Calculated properties

monoclinic CaNi₂Sn₂ (C2/m, #12) by r²SCAN → states at the Fermi level 0.56 per eV per atom
orthorhombic Sr₄GaRuO₈ (Cmmm, #65) by r²SCAN → bulk modulus 129 GPa